Simulation summary

When Ti4N5 (I4/m, No. 87) is calculated with linear response in r2SCAN, the electron-phonon coupling constant is 0.99. When ordered In0.25Al0.75N (Cm, No. 8) is calculated with r2SCANh (remark: without LO-TO splitting), the top zone-centre optical mode is 752 cm^-1. When Ag13Cd3 (Amm2, No. 38) is calculated with r2SCAN+D4, the magnetic moment per atom is 0.0 μB per atom. We ran DFT-r2SCAN on Sr2ZnAl (Amm2) and found that its shear modulus μ is 17 GPa and its elastic modulus is 42 GPa. We ran DFT-r2SCAN on Ca2CoTaO6 (P21/m) (temperature: 300) and found that its phonon thermal conductivity κph in the direction where it is highest, from the Boltzmann equation with r2SCAN at room temperature is 7.59 W/(m·K), its isotope-pure κph at room temperature, averaged over directions (BTE, r2SCAN) is 7.23 W/(m·K), its Γ_4ph/Γ_total of heat-carrying phonons at room temperature (r2SCAN, BTE) is 4.0 %, its phonon MFP at 50% of cumulative κL at room temperature from the Boltzmann transport equation with r2SCAN is 53.3 nm, its κ_lat along the a axis at room temperature from the phonon Boltzmann equation in r2SCAN is 7.31 W/(m·K) and its κph(300 K) parallel to b from the Peierls–Boltzmann equation at the r²SCAN level is 7.59 W/(m·K). When Sr2CuGaO3S (P4/nmm, No. 129) is calculated with r2SCAN+rVV10, the κ_lat along the a axis at room temperature from the phonon Boltzmann equation in r2SCAN is 4.03 W/(m·K), the κph(300 K) parallel to b from the Peierls–Boltzmann equation at the r²SCAN level is 4.03 W/(m·K), the phonon thermal conductivity along the c axis at room temperature from r2SCAN Boltzmann transport calculations is 1.71 W/(m·K), the phonon MFP at 50% of cumulative κL at room temperature from the Boltzmann transport equation with r2SCAN is 8.8 nm, the isotope-pure κph at room temperature, averaged over directions (BTE, r2SCAN) is 3.26 W/(m·K) and the Γ_4ph/Γ_total of heat-carrying phonons at room temperature (r2SCAN, BTE) is 14.6 %. We ran DFT-r2SCAN on the (2 1 1) surface of Y3In5O12 (Ia-3d, No. 230) (remark: may be polar) and found that its γ_surf is 1.4 J/m2. We ran Meep, on r2SCAN on Na2Ga5Ge3 (P-4m2, No. 115) and found that its extinction ratio of the wire grid at 193 nm is 7.0 dB and its wire-grid polarizer transmittance at 193 nm is 27 %.